Simulation summary

Compound & Case & Method & Remark & Result \\
\hline
Si-C cleavage by HF(aq) in Si(OH)$_3$-CH(SiH$_3$)$_2$ (cluster model for SiC or SiCO) & 3 further explicit waters, etchant at 1 mol/L, associative path & r²SCAN-D4/SMD//B3LYP-D4 & this method missed its lab check & free energy of the pre-reaction complex with respect to the isolated reactants at 25 °C 11.3 kJ mol⁻¹; G$_{rel}$ of the 1st TS (forming Si–F bond, 25 °C, zero at separated reactants) 53.4 kJ mol⁻¹; G(adduct intermediate) − G(separated reactants) at 25 °C 45.9 kJ mol⁻¹; relative Gibbs energy of TS2 at 25 °C (Si-C cleavage and 2 H transfers, separated reactants = 0) 121.8 kJ mol⁻¹; relative Gibbs energy of the post-reaction complex (25 °C, separated reactants as zero) -82.7 kJ mol⁻¹ \\
aqueous cleavage of the B-O bond of B(OH)2-OPO(OH)2 (a cluster model of borophosphosilicate glass) by HF with H3O⁺ & 3 further explicit waters, etchant at 1 mol/L, its parts already together, associative path & ωB97M-V/SMD//B3LYP-D4 & this method missed its lab check & free energy of the pre-reaction complex with respect to the isolated reactants at 25 °C 2.4 kJ mol⁻¹; G$_{rel}$ of the 1st TS (forming B–F bond, 25 °C, zero at separated reactants) 31.6 kJ mol⁻¹; G(adduct intermediate) − G(separated reactants) at 25 °C -11.3 kJ mol⁻¹; Gibbs free energy of TS2 (B–O bond cleavage) relative to the separated reactants at 25 °C 6.6 kJ mol⁻¹; relative Gibbs energy of the post-reaction complex (25 °C, separated reactants as zero) -12.2 kJ mol⁻¹ \\
breaking of the Ga–O bond in the [Ga(OH)$_3$-OSi(OH)$_3$]⁻ cluster model of gallium silicate by aqueous HF$_2$⁻ & 3 further explicit waters, etchant at 1 mol/L, a path on which the metal first binds the new group & LC-ωPBE-D3(BJ)/SMD//B3LYP-D4 & this method missed its lab check; continuum solvation is poor at so high a charge; includes the metal's uptake of water; the metal may hold too few waters; forms with a further bridge, which can be much lower, were left out & free energy of the pre-reaction complex with respect to the isolated reactants at 25 °C 2.6 kJ mol⁻¹; first transition-state free energy with respect to infinitely separated reactants (gallium–fluorine bond formation and hydrogen transfer, 25 °C) 22.4 kJ mol⁻¹; Gibbs free energy of the first intermediate (bond intact, new non-water ligand on the metal) relative to the separated reactants at 25 °C -1.0 kJ mol⁻¹; G(TS2) − ΣG(isolated reactants) for the Ga–F bond-forming step at 25 °C 11.7 kJ mol⁻¹; Gibbs free energy of the second intermediate (bond intact, new non-water ligand on the metal) relative to the separated reactants at 25 °C 4.0 kJ mol⁻¹; Gibbs free energy change from the isolated reactants to transition state 3 (gallium–oxygen bond scission) at 25 °C 43.8 kJ mol⁻¹ \\
the aqueous cleavage of the Si-N bond of Si(NH2)3-NH2 (a cluster model of silicon nitride) by H2F3⁻ & 3 further explicit waters, etchant at 1 mol/L, associative path & PBE0-D3(BJ)/SMD//B3LYP-D4 & this method missed its lab check & free energy of the pre-reaction complex with respect to the isolated reactants at 25 °C -10.5 kJ mol⁻¹; G$_{rel}$ of the 1st TS (forming Si–F bond, 25 °C, zero at separated reactants) 13.4 kJ mol⁻¹; G(adduct intermediate) − G(separated reactants) at 25 °C -43.1 kJ mol⁻¹; relative Gibbs energy of TS2 (Si-N cleavage and H transfer, 25 °C, separated reactants = 0) -18.4 kJ mol⁻¹; relative Gibbs energy of the post-reaction complex (25 °C, separated reactants as zero) -81.9 kJ mol⁻¹ \\
aqueous-phase peracetic acid oxidation of the Si-Ge bond in a SiH$_2$F-GeH$_3$ cluster representing SiGe & 3 further explicit waters, etchant at 1 mol/L, multistep oxidation & LC-ωPBE-D3(BJ)/SMD//B3LYP-D4 & this method missed its lab check & free energy of the pre-reaction complex with respect to the isolated reactants at 25 °C 24.7 kJ mol⁻¹; G(adduct intermediate) − G(separated reactants) at 25 °C 38.2 kJ mol⁻¹; Gibbs energy of the second transition state relative to the separated reactants (Si-O forms, Ge-O forms, Si-Ge breaks and O-O breaks, 25 °C) 90.3 kJ/mol; relative Gibbs energy of the post-reaction complex (25 °C, separated reactants as zero) -443.8 kJ mol⁻¹ \\
the aqueous cleavage of the Si-N bond of Si(NH2)(OH)2-NHSiH3 (a cluster model of silicon nitride) by F⁻ & 3 further explicit waters, etchant at 1 mol/L, associative path & PBE0-D3(BJ)/SMD//B3LYP-D4 & this method missed its lab check & free energy of the pre-reaction complex with respect to the isolated reactants at 25 °C 14.6 kJ mol⁻¹; G$_{rel}$ of the 1st TS (forming Si–F bond, 25 °C, zero at separated reactants) 47.7 kJ mol⁻¹; Gibbs free energy at 25 °C of adduct intermediate Int1 referenced to the infinitely separated reactants 37.8 kJ mol⁻¹; ΔG(separated reactants → TS2) at 25 °C (H transfer) 65.3 kJ mol⁻¹; Gibbs free energy change from the separated reactants to the second intermediate, an adduct, at 25 °C 59.5 kJ mol⁻¹; free energy of the H-transfer transition state TS3 relative to the isolated reactants at 25 °C 61.5 kJ mol⁻¹ \\
the aqueous cleavage of the Ge-O bond of GeF3-OGe(OH)3 (a cluster model of GeO2) by H3PO4 & 3 further explicit waters, etchant at 1 mol/L, associative path & ωB97M-V/SMD//B3LYP-D4 & this method missed its lab check & free energy of the pre-reaction complex with respect to the isolated reactants at 25 °C 14.8 kJ mol⁻¹; Gibbs free energy at 25 °C of adduct intermediate Int1 referenced to the infinitely separated reactants -31.7 kJ mol⁻¹; G(TS2) − ΣG(isolated reactants) for the Ge–O bond-forming step at 25 °C -12.8 kJ mol⁻¹; Gibbs free energy change from the separated reactants to the second intermediate, an adduct, at 25 °C -59.0 kJ mol⁻¹; TS3 Gibbs energy vs. free reactants (2 H transfers, 25 °C) -14.9 kJ mol⁻¹; free energy of adduct intermediate IM3 with respect to the isolated reactants at 25 °C -42.9 kJ mol⁻¹ \\
the aqueous oxidation of the Ge-H bond of GeH2(GeH3)-H (a cluster model of germanium) by HO2⁻ & 3 further explicit waters, etchant at 1 mol/L, one-step oxidation & LC-ωPBE-D3(BJ)/SMD//B3LYP-D4 & this method missed its lab check & free energy of the pre-reaction complex with respect to the isolated reactants at 25 °C 17.0 kJ mol⁻¹; G(TS) − G(separated reactants) at 25 °C for forming Ge-O and H-O while breaking Ge-H and O-O 163.2 kJ mol⁻¹; relative Gibbs energy of the post-reaction complex (25 °C, separated reactants as zero) -335.9 kJ mol⁻¹ \\
the aqueous cleavage of the Ta-N bond of TaO(OH)2-NHTaO(OH)2 (a cluster model of the oxidised surface of a nitride of Ta) by water & 3 further explicit waters, in pure water, hydrolysis & LC-ωPBE-D3(BJ)/SMD//B3LYP-D4 & this method missed its lab check; includes the metal's uptake of water; the metal may hold too few waters; forms with a further bridge, which can be much lower, were left out & free energy of the pre-reaction complex with respect to the isolated reactants at 25 °C -116.9 kJ mol⁻¹; ΔG‡ (Ta–N cleavage, 25 °C, vs. separated reactants) -69.9 kJ mol⁻¹; relative Gibbs energy of the post-reaction complex (25 °C, separated reactants as zero) -133.8 kJ mol⁻¹ \\
aqueous cleavage of the Sn-O bond of Sn(OH)3-OZn(OH)(H2O)2 (a cluster model of an oxide of In, Ga, Zn or Sn, such as IGZO or ITO) by HF & 3 further explicit waters, etchant at 1 mol/L, a path on which the metal first binds the new group & LC-ωPBE-D3(BJ)/SMD//B3LYP-D4 & this method missed its lab check; includes the metal's uptake of water; the metal may hold too few waters; forms with a further bridge, which can be much lower, were left out & free energy of the pre-reaction complex with respect to the isolated reactants at 25 °C -109.5 kJ mol⁻¹; G$_{rel}$ of the 1st TS (forming Sn–F bond, 25 °C, zero at separated reactants) -64.5 kJ mol⁻¹; Gibbs free energy of the first intermediate (bond intact, new non-water ligand on the metal) relative to the separated reactants at 25 °C -131.6 kJ mol⁻¹; Gibbs free energy change from the isolated reactants to the second transition state (involving 2 H transfers) at 25 °C -77.1 kJ mol⁻¹; Gibbs free energy of the second intermediate (bond intact, new non-water ligand on the metal) relative to the separated reactants at 25 °C -79.3 kJ mol⁻¹; Gibbs free energy change from the isolated reactants to transition state 3 (tin–oxygen bond scission) at 25 °C -75.1 kJ mol⁻¹ \\
the aqueous cleavage of the Zr-O bond of Zr(OH)2F-OZr(OH)3 (a cluster model of ZrO2) by H2O2 (keeping its O-O bond) & 3 further explicit waters, etchant at 1 mol/L, a path on which the metal first binds the new group & ωB97M-V/C-PCM//B3LYP-D4 & this method missed its lab check; includes the metal's uptake of water; the metal may hold too few waters; forms with a further bridge, which can be much lower, were left out & free energy of the pre-reaction complex with respect to the isolated reactants at 25 °C -69.6 kJ mol⁻¹; Gibbs free energy of the first intermediate (bond intact, new non-water ligand on the metal) relative to the separated reactants at 25 °C -102.7 kJ mol⁻¹; ΔG(separated reactants → TS2) at 25 °C (H transfer) -96.5 kJ mol⁻¹; Gibbs free energy of the second intermediate (bond intact, new non-water ligand on the metal) relative to the separated reactants at 25 °C -136.6 kJ mol⁻¹; Gibbs free energy change from the isolated reactants to transition state 3 (zirconium–oxygen bond scission) at 25 °C -21.4 kJ mol⁻¹; relative Gibbs energy of the post-reaction complex (25 °C, separated reactants as zero) -79.2 kJ mol⁻¹ \\
OH⁻ attack on cluster-modeled low-k organosilicate (SiF$_3$-CH$_3$) in water with Si-C bond rupture & 6 further explicit waters, etchant at 1 mol/L, associative path & ωB97M-V/C-PCM//B3LYP-D4 & this method missed its lab check & free energy of the pre-reaction complex with respect to the isolated reactants at 25 °C 33.6 kJ mol⁻¹; first transition-state free energy with respect to infinitely separated reactants (silicon–oxygen bond formation and hydrogen transfer, 25 °C) 41.3 kJ mol⁻¹; G(adduct intermediate) − G(separated reactants) at 25 °C -47.9 kJ mol⁻¹; Gibbs energy of the second transition state relative to the separated reactants (Si-O forms, Si-C breaks and H transfer, 25 °C) 92.2 kJ/mol; relative Gibbs energy of the post-reaction complex (25 °C, separated reactants as zero) -151.3 kJ mol⁻¹ \\
aqueous cleavage of the Si-H bond of Si(SiH3)3-H (a cluster model of silicon) by water (helped by F⁻) & 3 further explicit waters, etchant at 1 mol/L, associative path & PBE0-D3(BJ)/SMD//B3LYP-D4 & this method missed its lab check & free energy of the pre-reaction complex with respect to the isolated reactants at 25 °C 32.9 kJ mol⁻¹; Gibbs activation energy ΔG‡ of TS1 measured from the separate reactants (2 H transfers with formation of the Si-O bond, 25 °C) 105.3 kJ mol⁻¹; G(adduct intermediate) − G(separated reactants) at 25 °C 96.2 kJ mol⁻¹; Gibbs free energy ΔG at 25 °C of the second transition state, in which the Si–H bond breaks and hydrogen is transferred, referenced to infinitely separated reactants 132.9 kJ mol⁻¹; relative Gibbs energy of the post-reaction complex (25 °C, separated reactants as zero) -11.6 kJ mol⁻¹ \\
the aqueous cleavage of the Si-N bond of Si(NHSiH3)3-NH2 (a cluster model of silicon nitride) by H3PO4 & 3 further explicit waters, etchant at 1 mol/L, associative path & ωB97M-V/C-PCM//B3LYP-D4 & this method missed its lab check & free energy of the pre-reaction complex with respect to the isolated reactants at 25 °C 5.7 kJ mol⁻¹; G$_{rel}$ of the 1st TS (forming Si–O bond, 25 °C, zero at separated reactants) 32.3 kJ mol⁻¹; Gibbs free energy at 25 °C of adduct intermediate Int1 referenced to the infinitely separated reactants -18.1 kJ mol⁻¹; ΔG(separated reactants → TS2) at 25 °C (H transfer) -7.8 kJ mol⁻¹; Gibbs free energy change from the separated reactants to the second intermediate, an adduct, at 25 °C -9.1 kJ mol⁻¹; Gibbs free energy change from the isolated reactants to transition state 3 (silicon–nitrogen bond scission) at 25 °C 3.0 kJ mol⁻¹ \\
aqueous cleavage of the Si-N bond of Si(NH2)3-NH2 (a cluster model of silicon nitride) by water (helped by NH4⁺) & 3 further explicit waters, etchant at 1 mol/L, associative path & LC-ωPBE-D3(BJ)/SMD//B3LYP-D4 & this method missed its lab check & free energy of the pre-reaction complex with respect to the isolated reactants at 25 °C 2.1 kJ mol⁻¹; first transition-state free energy with respect to infinitely separated reactants (silicon–oxygen bond formation and hydrogen transfer, 25 °C) 40.7 kJ mol⁻¹; G(adduct intermediate) − G(separated reactants) at 25 °C -10.1 kJ mol⁻¹; Gibbs free energy of TS2 (Si–N bond cleavage) relative to the separated reactants at 25 °C -0.2 kJ mol⁻¹; relative Gibbs energy of the post-reaction complex (25 °C, separated reactants as zero) -97.9 kJ mol⁻¹ \\
the aqueous cleavage of the Si-O bond of Si(OSiH3)F2-OSiH3 (a cluster model of SiO2) by HF & no further explicit waters, etchant at 1 mol/L, associative path & r²SCAN-D4/SMD//B3LYP-D4 & this method missed its lab check & free energy of the pre-reaction complex with respect to the isolated reactants at 25 °C 25.4 kJ mol⁻¹; first transition-state free energy with respect to infinitely separated reactants (silicon–fluorine bond formation and hydrogen transfer, 25 °C) 99.4 kJ mol⁻¹; G(adduct intermediate) − G(separated reactants) at 25 °C 22.3 kJ mol⁻¹; Gibbs free energy of TS2 (Si–O bond cleavage) relative to the separated reactants at 25 °C 22.3 kJ mol⁻¹; relative Gibbs energy of the post-reaction complex (25 °C, separated reactants as zero) 5.7 kJ mol⁻¹ \\
V-O hydrolysis step in acidic wet etching of V$_2$O$_5$ (modeled by the VO(OH)$_2$-OVO(OH)$_2$ cluster) with aqueous H$_3$O⁺ & 3 further explicit waters, etchant at 1 mol/L, hydrolysis & ωB97M-V/C-PCM//B3LYP-D4 & this method missed its lab check; probably too high, as the hydronium must stay beside the bond; includes the metal's uptake of water; the metal may hold too few waters; forms with a further bridge, which can be much lower, were left out & free energy of the pre-reaction complex with respect to the isolated reactants at 25 °C 72.7 kJ mol⁻¹; ΔG‡ (V–O cleavage, 25 °C, vs. separated reactants) 83.7 kJ mol⁻¹; relative Gibbs energy of the post-reaction complex (25 °C, separated reactants as zero) 68.5 kJ mol⁻¹ \\
aqueous cleavage of the Ge-H bond of GeH(GeH3)2-H (a cluster model of germanium) by HF2⁻ with NH4⁺ & 3 further explicit waters, etchant at 1 mol/L, its parts already together, direct path with no adduct & ωB97M-V/SMD//B3LYP-D4 & this method missed its lab check & free energy of the pre-reaction complex with respect to the isolated reactants at 25 °C 23.5 kJ mol⁻¹; Gibbs energy of the transition state relative to the separated reactants (2 Ge-F bonds form, Ge-H breaks and H transfer, 25 °C) 131.5 kJ/mol; relative Gibbs energy of the post-reaction complex (25 °C, separated reactants as zero) 21.7 kJ mol⁻¹ \\
cleavage of the Si–N bond of the silicon nitride cluster model SiF$_3$-NHSiH$_3$ by NH$_3$ in aqueous solution & 3 further explicit waters, etchant at 1 mol/L, associative path & PBE0-D3(BJ)/SMD//B3LYP-D4 & this method missed its lab check & free energy of the pre-reaction complex with respect to the isolated reactants at 25 °C 38.3 kJ mol⁻¹; Gibbs free energy at 25 °C of adduct intermediate Int1 referenced to the infinitely separated reactants -34.4 kJ mol⁻¹; ΔG(separated reactants → TS2) at 25 °C (H transfer) -0.9 kJ mol⁻¹; Gibbs free energy change from the separated reactants to the second intermediate, an adduct, at 25 °C -16.3 kJ mol⁻¹; relative Gibbs energy of the third transition state (Si-N bond formation, 25 °C, separated reactants = 0) 20.2 kJ mol⁻¹; free energy of adduct intermediate IM3 with respect to the isolated reactants at 25 °C -32.6 kJ mol⁻¹ \\
cleavage by aqueous HF of the Ti–N bond in a Ti(OH)$_3$-NH$_2$ cluster modeling the oxidized surface of titanium nitride & 3 further explicit waters, etchant at 1 mol/L, a path on which the metal first binds the new group & r²SCAN-D4/SMD//B3LYP-D4 & this method missed its lab check; includes the metal's uptake of water; the metal may hold too few waters & free energy of the pre-reaction complex with respect to the isolated reactants at 25 °C -22.8 kJ mol⁻¹; G$_{rel}$ of the 1st TS (forming Ti–F bond, 25 °C, zero at separated reactants) -1.0 kJ mol⁻¹; intermediate free energy referenced to the free reactants (bond not yet broken, entering group other than water bonded to the metal, 25 °C) -48.6 kJ mol⁻¹; Gibbs free energy of TS2 (Ti–N bond cleavage) relative to the separated reactants at 25 °C -20.7 kJ mol⁻¹; relative Gibbs energy of the post-reaction complex (25 °C, separated reactants as zero) -50.7 kJ mol⁻¹ \\
Si–N bond scission in aqueous Si(NH$_2$)$_3$-N(CH$_3$)SiH$_3$, a molecular model of SiCN, by H2O with the aid of H$_3$PO$_4$ & 3 further explicit waters, etchant at 1 mol/L, associative path & PBE0-D3(BJ)/SMD//B3LYP-D4 & this method missed its lab check & free energy of the pre-reaction complex with respect to the isolated reactants at 25 °C -34.0 kJ mol⁻¹; Gibbs free energy at 25 °C of adduct intermediate Int1 referenced to the infinitely separated reactants -34.3 kJ mol⁻¹; Gibbs free energy change from the isolated reactants to the second transition state (involving 2 H transfers) at 25 °C -27.5 kJ mol⁻¹; Gibbs free energy change from the separated reactants to the second intermediate, an adduct, at 25 °C -74.5 kJ mol⁻¹; TS3 Gibbs energy vs. free reactants (2 H transfers, 25 °C) -42.2 kJ mol⁻¹; free energy of adduct intermediate IM3 with respect to the isolated reactants at 25 °C -44.3 kJ mol⁻¹ \\
H$_2$SO$_5$-induced oxidation in water of the Si–Ge linkage in a Si(GeH$_3$)(OH)$_2$–GeH$_3$ cluster representing SiGe & 3 further explicit waters, etchant at 1 mol/L, its parts already together, one-step oxidation & ωB97M-V/C-PCM//B3LYP-D4 & this method missed its lab check & free energy of the pre-reaction complex with respect to the isolated reactants at 25 °C 11.6 kJ mol⁻¹; relative Gibbs energy of the post-reaction complex (25 °C, separated reactants as zero) -467.1 kJ mol⁻¹ \\
aqueous cleavage of the Al-F bond of AlF2(H2O)3-F by F⁻ & 3 further explicit waters, etchant at 1 mol/L, a path on which the metal first binds the new group & DLPNO-CCSD(T)/CBS//B3LYP-D4 plus ωB97M-V/SMD solvation & this method missed its lab check & free energy of the pre-reaction complex with respect to the isolated reactants at 25 °C 1.2 kJ mol⁻¹; G$_{rel}$ of the 1st TS (forming Al–F bond, 25 °C, zero at separated reactants) 26.4 kJ mol⁻¹; intermediate free energy referenced to the free reactants (bond not yet broken, entering group other than water bonded to the metal, 25 °C) -26.0 kJ mol⁻¹; Gibbs free energy of TS2 (Al–F bond cleavage) relative to the separated reactants at 25 °C 25.1 kJ mol⁻¹; relative Gibbs energy of the post-reaction complex (25 °C, separated reactants as zero) 1.8 kJ mol⁻¹ \\
aqueous Si–C bond cleavage in the low-k SiCOH model cluster Si(OH)$_3$–CH$_3$ by H2O with the assistance of ethylenediamine & 3 further explicit waters, etchant at 1 mol/L, associative path & LC-ωPBE-D3(BJ)/SMD//B3LYP-D4 & this method missed its lab check & free energy of the pre-reaction complex with respect to the isolated reactants at 25 °C 9.6 kJ mol⁻¹; first transition-state free energy with respect to infinitely separated reactants (silicon–oxygen bond formation and hydrogen transfer, 25 °C) 62.2 kJ mol⁻¹; G(adduct intermediate) − G(separated reactants) at 25 °C 56.5 kJ mol⁻¹; Gibbs free energy of TS2 (Si–C bond cleavage with H transfer) relative to the separated reactants at 25 °C 165.8 kJ mol⁻¹; relative Gibbs energy of the post-reaction complex (25 °C, separated reactants as zero) -86.8 kJ mol⁻¹ \\
the aqueous cleavage of the Si-H bond of Si(OH)F2-H by water & 3 further explicit waters, in pure water, associative path & DLPNO-CCSD(T)/CBS//B3LYP-D4 plus ωB97M-V/SMD solvation & this method missed its lab check & free energy of the pre-reaction complex with respect to the isolated reactants at 25 °C 17.2 kJ mol⁻¹; G$_{rel}$ of the 1st TS (forming Si–O bond, 25 °C, zero at separated reactants) 25.1 kJ mol⁻¹; G(adduct intermediate) − G(separated reactants) at 25 °C 22.6 kJ mol⁻¹; Gibbs free energy of TS2 (Si–H cleavage and 3 H transfers) relative to the separated reactants at 25 °C 87.1 kJ mol⁻¹; relative Gibbs energy of the post-reaction complex (25 °C, separated reactants as zero) -80.8 kJ mol⁻¹ \\
aqueous-phase scission of the gallium–oxygen bond in Ga(OH)$_2$(H$_2$O)-OGa(OH)$_2$(H$_2$O) (a molecular model for Ga$_2$O$_3$) by the OH⁻ ion & 3 further explicit waters, etchant at 1 mol/L, hydrolysis & PBE0-D3(BJ)/SMD//B3LYP-D4 & this method missed its lab check; includes the metal's uptake of water; the metal may hold too few waters; forms with a further bridge, which can be much lower, were left out & free energy of the pre-reaction complex with respect to the isolated reactants at 25 °C -55.1 kJ mol⁻¹; ΔG‡ (Ga–O cleavage, 25 °C, vs. separated reactants) -24.6 kJ mol⁻¹; relative Gibbs energy of the post-reaction complex (25 °C, separated reactants as zero) -43.6 kJ mol⁻¹ \\
H$_2$O$_2$-induced oxidation in water of the Ge–Si linkage in a Ge(OH)$_2$F–SiH$_3$ cluster representing SiGe & 3 further explicit waters, etchant at 1 mol/L, multistep oxidation & ωB97M-V/C-PCM//B3LYP-D4 & this method missed its lab check & free energy of the pre-reaction complex with respect to the isolated reactants at 25 °C 21.1 kJ mol⁻¹; G$_{rel}$ of the first intermediate (uncleaved bond) at 25 °C, referenced to the free reactants 28.9 kJ mol⁻¹; relative Gibbs energy of TS2 (Ge-Si cleavage and H transfer, 25 °C, separated reactants = 0) 41.8 kJ mol⁻¹; second-intermediate free energy ΔG measured from the separate reactants at 25 °C (bond ruptured, nothing bound in its place) -24.1 kJ mol⁻¹; Gibbs energy of the third intermediate relative to the separated reactants (with the bond broken and nothing in its place, 25 °C) -45.8 kJ/mol; Gibbs energy of the fourth transition state relative to the separated reactants (Ge-O forms, O-O breaks and 3 H transfers, 25 °C) 51.2 kJ/mol \\
the aqueous cleavage of the Si-N bond of Si(NH2)3-NH2 (a cluster model of silicon nitride) by acetic acid & 3 further explicit waters, etchant at 1 mol/L, associative path & ωB97M-V/SMD//B3LYP-D4 & this method missed its lab check & free energy of the pre-reaction complex with respect to the isolated reactants at 25 °C 5.6 kJ mol⁻¹; G$_{rel}$ of the 1st TS (forming Si–O bond, 25 °C, zero at separated reactants) 22.7 kJ mol⁻¹; G(adduct intermediate) − G(separated reactants) at 25 °C -11.8 kJ mol⁻¹; Gibbs free energy of TS2 (Si–N bond cleavage) relative to the separated reactants at 25 °C 4.8 kJ mol⁻¹; relative Gibbs energy of the post-reaction complex (25 °C, separated reactants as zero) -60.9 kJ mol⁻¹ \\
Mo-O cleavage by aqueous acetic acid in a MoO$_2$(OH)-OMoO$_2$OH cluster representing MoO$_3$ & 3 further explicit waters, etchant at 1 mol/L, a path on which the metal first binds the new group & ωB97M-V/C-PCM//B3LYP-D4 & this method missed its lab check; includes the metal's uptake of water; the metal may hold too few waters; forms with a further bridge, which can be much lower, were left out & free energy of the pre-reaction complex with respect to the isolated reactants at 25 °C 27.5 kJ mol⁻¹; Gibbs free energy of the first intermediate (bond intact, new non-water ligand on the metal) relative to the separated reactants at 25 °C -29.3 kJ mol⁻¹; G(TS2) − ΣG(isolated reactants) for the Mo–O bond-forming step at 25 °C 31.6 kJ mol⁻¹; Gibbs free energy of the second intermediate (bond intact, new non-water ligand on the metal) relative to the separated reactants at 25 °C -5.3 kJ mol⁻¹; free energy of the H-transfer transition state TS3 relative to the isolated reactants at 25 °C 6.4 kJ mol⁻¹; third-intermediate free energy relative to infinitely separated reactants (non-water ligand added to the metal, bond still intact, T = 25 °C) 10.7 kJ mol⁻¹ \\
the aqueous cleavage of the Ga-O bond of Ga(OH)F(H2O)-OGa(OH)2(H2O) (a cluster model of Ga2O3) by OH⁻ & 3 further explicit waters, etchant at 1 mol/L, hydrolysis & ωB97M-V/SMD//B3LYP-D4 & this method missed its lab check; includes the metal's uptake of water; the metal may hold too few waters; forms with a further bridge, which can be much lower, were left out & free energy of the pre-reaction complex with respect to the isolated reactants at 25 °C -59.4 kJ mol⁻¹; ΔG‡ (Ga–O cleavage, 25 °C, vs. separated reactants) -36.6 kJ mol⁻¹; relative Gibbs energy of the post-reaction complex (25 °C, separated reactants as zero) -45.0 kJ mol⁻¹ \\
breaking of the Ga-N bond in a cluster model of GaN, Ga(OH)$_2$(H$_2$O)-NHGa(OH)$_2$(H$_2$O), by HF with H$_3$O⁺ participation in the aqueous phase & 3 further explicit waters, etchant at 1 mol/L, its parts already together, a path on which the metal first binds the new group & ωB97M-V/C-PCM//B3LYP-D4 & this method missed its lab check; includes the metal's uptake of water; the metal may hold too few waters; forms with a further bridge, which can be much lower, were left out & free energy of the pre-reaction complex with respect to the isolated reactants at 25 °C -24.7 kJ mol⁻¹; G$_{rel}$ of the 1st TS (forming Ga–F bond, 25 °C, zero at separated reactants) 1.3 kJ mol⁻¹; intermediate free energy referenced to the free reactants (bond not yet broken, entering group other than water bonded to the metal, 25 °C) -68.7 kJ mol⁻¹; Gibbs free energy of TS2 (Ga–N bond cleavage) relative to the separated reactants at 25 °C 13.0 kJ mol⁻¹; relative Gibbs energy of the post-reaction complex (25 °C, separated reactants as zero) -75.3 kJ mol⁻¹ \\
aqueous-phase oxidation of Si(SiH$_3$)$_2$(OH)-SiH$_3$ (a model cluster for silicon) by HO$_2$⁻ at the Si-Si bond & 1 further explicit water, etchant at 1 mol/L, multistep oxidation & LC-ωPBE-D3(BJ)/SMD//B3LYP-D4 & this method missed its lab check; with so few waters the separated reactants lie too high, so the etchant seems too reactive & free energy of the pre-reaction complex with respect to the isolated reactants at 25 °C -7.8 kJ mol⁻¹; G$_{rel}$ of the 1st TS (forming Si–O bond, 25 °C, zero at separated reactants) 20.9 kJ mol⁻¹; G(adduct intermediate) − G(separated reactants) at 25 °C 1.4 kJ mol⁻¹; relative Gibbs energy of the post-reaction complex (25 °C, separated reactants as zero) -525.2 kJ mol⁻¹ \\